amorphous Al2O3 with 7.2 OH/nm², reaction O-H* + MoCl5 → O-MoCl4* + HCl at a full inhibitor layer of butyl(dimethylamino)dimethylsilane (bound by SiMe2(nBu)(NMe2) + H* → SiC6H15* + C2H7N; 2.7 per nm²), less one molecule per cell,, 1.11 nm² supercell / r2SCAN+rVV10 (remark: not checked against measurements; an unconfirmed saddle; one patch of a glass that a learned potential made; the reference layer relaxed to a lower form; the slab has a lower form) / transition-state energy relative to the separated reactants -0.12 eV / activation energy Ea referenced to the adsorbed state 1.10 eV / increase in TS energy caused by the inhibitor, relative to the uninhibited surface, each at its best site 1.19 eV
NiSi (Pnma), B bound to the Si vacancy, B coordination: 6 Ni + 2 Si / DFT-r2SCAN / ħω_min of the three B normal modes (frozen host) 31 meV / ħω_2 of B in the frozen host (ω1 ≤ ω2 ≤ ω3) 39 meV / ħω_max of the three B modes (fixed host) 57 meV
CoSi2 (Fm-3m), off-center W on Co's site / DFT-PBEsol (remark: not checked against measurements) / formation energy above that of the most favorable W site, at the Co-rich extreme where the formation energy of a native defect falls to zero 1.66 eV / formation energy above that of the most favorable W site, at the Si-rich extreme where the formation energy of a native defect falls to zero 0.80 eV / formation energy relative to the most stable W site, at the midpoint of the chemical potential range 1.23 eV
amorphous oxide with a metal composition of In:Ga:Zn = 2:2:1, O atom (bonded to 3 In at 2.00 to 2.10 Å), non-defective cell, melt-quench realization 1 / HSE06 on r2SCAN geometries (remark: such values missed their lab check; a learned potential made the glass) / ¹⁷O C_Q 4.72 MHz
InGaZnO4 quenched into the amorphous state at 3 K ps⁻¹, Zn atom (bonded to 4 O at 1.89 to 2.02 Å), non-defective cell, melt-quench realization 7 / LAK on r2SCAN geometries (remark: such values missed their lab check; a learned potential made the glass; the sign means little, as η is near 1) / nuclear quadrupole coupling constant C_Q of ⁶⁷Zn 19.9 MHz
free-standing defect-free H-phase WSe2 monolayer with one Ir adatom, at 4% biaxial tensile strain / RPBE on r2SCAN+rVV10 geometries (remark: the same calculation in r2SCAN+rVV10 missed its lab check) / E_sheet + E_free atom − E_sheet+atom at the most stable site 3.31 eV / relative energy of the permeation transition state (reference: isolated atom) -2.10 eV
α-cristobalite SiO2(101) terminated by 4.9 non-geminal single silanol groups per nm², reaction O-WCl4* + AlHMe2 → O-WHCl3* + AlMe2Cl (ligand swap with a co-reactant; following O-H* + WCl5 → O-WCl4* + HCl; the grafted W is bonded to one O and one OH of the surface), 1.63 nm² surface cell / transition-state theory on rev-vdW-DF2//r2SCAN+rVV10 (remark: not checked against measurements; the products lie above the transition state) / log k (base 10, s⁻¹) referenced to the adsorbed state, T = 100 °C 9.6 / log k (base 10, s⁻¹) referenced to the adsorbed state, T = 200 °C 10.1 / log k (base 10, s⁻¹) referenced to the adsorbed state, T = 300 °C 10.5 / log k (base 10, s⁻¹) referenced to the adsorbed state, T = 400 °C 10.7
gas-phase reaction NiF → Ni + F / a collision-limit estimate on CCSD(T)//PBE0-D3(BJ) (remark: not checked against measurements; a ground state's spin is unsure; a large T1 diagnostic; the program warned about an electronic state) / common logarithm of an upper bound on the high-pressure-limit rate constant in s⁻¹ at 200 °C -27.8 / common logarithm of an upper bound on the high-pressure-limit rate constant in s⁻¹ at 300 °C -20.3 / common logarithm of an upper bound on the high-pressure-limit rate constant in s⁻¹ at 400 °C -15.0
bare Cu(110), recoil ejection of Cu from the surface, kick along the outward normal to the Cu atom, which has 11 Cu-Cu bonds to the surface and lies 1.14 Å below the highest atom, 0.72 nm² cell at 0 K, one trajectory after a recoil of 5.978 eV / r2SCAN molecular dynamics / m(Cu) within the atomic spheres at t = 98.04 fs 0.00 Bohr magnetons / m(Cu) within the atomic spheres at t = 120.01 fs 0.00 Bohr magnetons / m(Cu) within the atomic spheres at t = 147.49 fs 0.00 Bohr magnetons / m(Cu) within the atomic spheres at t = 175.93 fs 0.24 Bohr magnetons / m(Cu) within the atomic spheres at t = 217.78 fs 0.29 Bohr magnetons
clean (110) facet of W, reaction C5H13O2Si* + H2 → C5H14O2Si + H* at a full inhibitor layer of trimethoxy(propyl)silane (bound by Si(nPr)(OMe)3 → SiC5H13O2* + CH2O* + ½ H2; 2.0 per nm²), lateral cell area 1.48 nm², under 10 Pa of gas / transition-state theory on r2SCAN+rVV10 (remark: this method missed its lab check on layers' densities and losses; a higher saddle may lie on the way; the loss may only thin the layer; the reference surface relaxed to a lower form) / log10 of the site-normalised net rate (s⁻¹) at 150 °C, parallel reactions not considered -9.5 / log10 of the site-normalised net rate (s⁻¹) at 250 °C, parallel reactions not considered -3.6 / log10 of the site-normalised net rate (s⁻¹) at 350 °C, parallel reactions not considered -0.6 / log10 of the site-normalised net rate (s⁻¹) at 450 °C, parallel reactions not considered 0.9
Ti-doped Rh Σ5 (310)[001] symmetric tilt grain boundary (fcc), substitutional at a Rh site 1.8 Å from the GB plane, one solute per 0.91 nm² / DFT-r2SCAN (remark: this method missed its lab check) / segregation energy ΔE_seg from a bulk Rh substitutional site (negative if bound) 0.05 eV
an isolated pair of neutral Cd and Hf atoms, lowest electronic state found / scalar-relativistic r2SCAN / excitation energy from the lowest to the next electron configuration found at 0.45 Å 0.44 eV / excitation energy from the lowest to the next electron configuration found at 0.5 Å 0.40 eV / excitation energy from the lowest to the next electron configuration found at 0.6 Å 0.37 eV / excitation energy from the lowest to the next electron configuration found at 0.7 Å 0.26 eV / excitation energy from the lowest to the next electron configuration found at 0.8 Å 0.93 eV / excitation energy from the lowest to the next electron configuration found at 0.9 Å 0.90 eV
a free-standing (001) film of 6 cation layers cut from tetragonal (P42/nmc) Hf0.5Zr0.5O2, indexed on a 3.6 × 3.6 × 5.2 Å cell, Hf and Zr in alternate planes, with 1 × (3 O replaced by 2 N) on each face per 26 Å² cell / one-shot HSE06 on r2SCAN+rVV10 orbitals and geometries (remark: not checked against measurements) / total energy of the corresponding bulk phase relative to the bulk m-phase (P21/c) 125.5 meV per cation
reaction Al(OH)(g) + e⁻ → Al(g) + OH⁺(g) + 2e⁻ / r2SCAN-D4//ωB97X-D3(BJ) (remark: not checked against measurements) / thermodynamic threshold (T = 0 K) 18.45 eV
Zr(NMe2)4 adsorbed on bare monoclinic HfO2(-111), molecular adsorption, coverage 0.76 nm⁻² / rev-vdW-DF2//r2SCAN+rVV10 (remark: not checked against measurements) / electronic adsorption energy ΔE_ads, exothermic negative -3.16 eV
reaction intermediate of RhCl(CO)2 + BH3 → RhH(CO)2 + BH2Cl (ligand exchange, gas phase), singlet, both breaking and forming bonds present / ωB97X-D3(BJ) / d(Rh–Cl) for the bond broken by the reaction 2.34 angstrom / Mayer bond order of the reaction's scissile Rh–Cl bond 0.47 / d(B–H) for the bond broken by the reaction 1.35 angstrom / Mayer bond order of the reaction's scissile B–H bond 0.53 / Rh-H bond distance (bond that forms during the reaction) 1.72 angstrom / Mayer bond order of the Rh–H bond formed in the reaction 0.38
formation of MoO2(HCl)NCl* from MoO2(NH)Cl2* on the Mo/N-terminated (001) surface of β-Mo2N / harmonic transition-state theory on RPBE//rev-vdW-DF2 (remark: no saddle was found on the path) / log₁₀ of the forward rate constant kf (s⁻¹) at 200 °C 1.7 / log₁₀ of the forward rate constant kf (s⁻¹) at 300 °C 3.8 / log₁₀ of the forward rate constant kf (s⁻¹) at 400 °C 5.4
Si-terminated NiSi2(111) with an adlayer of Cl atoms, surface cell area 1.15 nm² / RPBE//rev-vdW-DF2 (remark: not checked against measurements; the surface itself rearranges) / mean energy of formation per adsorbate from Cl2(g) at 8.7 per nm² -1.51 eV / mean energy of formation per adsorbate from Cl2(g) at 9.5 per nm² -1.38 eV / mean energy of formation per adsorbate from Cl2(g) at 11.3 per nm² -1.18 eV
gas-phase reaction Si(OCH3)3(CH2CH2CH3) + SiF(OH)(OSiH3)2 → Si(OCH3)2(CH2CH2CH3)(OSiF(OSiH3)2) + CH3OH, second reactant: a molecular model of a silanol beside a fluoride; surface modeled: silica / PBE0-D3(BJ)//ωB97X-D3(BJ) (remark: not checked against measurements) / enthalpic barrier at 298 K from infinitely separated reactants along the singlet reaction path 48.7 kJ/mol
otherwise hydrogen-terminated Si(110) surface, reaction SiH3* + H* → SiH2* + H2(g) (elimination from an adsorbed fragment; the group's H leaves with the other site's H) at two bonded surface atoms (Si-SiH3 and Si-H), 1.25 nm² surface cell / rev-vdW-DF2//r2SCAN+rVV10 (remark: not checked against measurements) / forward reaction barrier, Ea,fwd 2.39 eV
isolated neutral Mn–Br diatomic system, state: lowest found, energy reference: free atoms / scalar-relativistic ωB97M-V (remark: not checked against measurements) / energy relative to the separated atoms at R = 0.6 Å 808.5 eV / energy relative to the separated atoms at R = 0.7 Å 484.5 eV / energy relative to the separated atoms at R = 0.8 Å 294.3 eV / energy relative to the separated atoms at R = 0.9 Å 180.6 eV / energy relative to the separated atoms at R = 1 Å 112.5 eV / energy relative to the separated atoms at R = 1.1 Å 71.94 eV
RbCu4Se3 (P4/mmm), relaxed using the r2SCAN functional / LAK / ballistic conductance per unit area across the (001) plane 0.0862 ×10¹⁵ S/m² / ballistic conductance per unit area across the (100) plane 0.275 ×10¹⁵ S/m² / ballistic conductance per unit area across the (110) plane 0.260 ×10¹⁵ S/m² / ballistic conductance per unit area across the (101) plane 0.263 ×10¹⁵ S/m² / ballistic conductance per unit area across the (111) plane 0.254 ×10¹⁵ S/m²
dissociation step *CH3C(O)2CHC(CH3)O → *CH3C(CH)O + *CH3C(O)O on the (211) facet of Ir / rev-vdW-DF2 (remark: not checked against measurements) / reaction energy at infinite separation of the adsorbed species -1.66 eV
Sr-doped, O-deficient tetragonal HfO2 (P42/nmc) with Sr on 3.12% of cation sites and compensating vacancies on 1.56% of O sites, in-plane lattice fixed to the polar phase's (111) plane at +1% biaxial strain, most stable orientation of this phase, one Hf31SrO63 special quasirandom structure / HSE06 on r2SCAN+rVV10 geometries (remark: the same calculation in r2SCAN+rVV10 missed its lab check; the tetragonal cell is distorted, and is tetragonal only on average) / energy difference from the polar Pca2_1 film, E − E_film(Pca2_1) 35.2 meV per formula unit